First-principles data

rev-vdW-DF2 gives RhCl(PF3)2 on the (111) surface of rhodium precovered with 7.6 CO species per nm² (surface cell area 1.57 nm²) a nearest-neighbor distance from adsorbate Rh to surface Rh of 2.58 Å, a minimum adsorbate–surface Cl–Rh distance of 2.37 Å, a Rh–Cl bond length in the adsorbate of 2.44 Å, a max. Rh-P bond length (adsorbate) of 2.21 Å and a max. F-P bond length (adsorbate) of 1.58 Å.